{"compound": "C-type (bixbyite) In2O3(111) without adsorbates", "system": "surface In atom (bonded to 5 O, and to N of the adsorbate; 1.0 Å below the adsorbate-free surface's top heavy atom; one of 2 alike) beside intact adsorbed Hf(NMe2)4, coverage 0.56 per nm²", "method": "PBEsol ΔSCF on r2SCAN+rVV10 geometries", "remark": "its lab check passed, but had no case like this; its calibration, in a metal, may not carry over", "core-level In 3d5/2 binding energy (from the vacuum level of the adsorbate-free surface, calibrated to one measured line) [eV]": 449.32}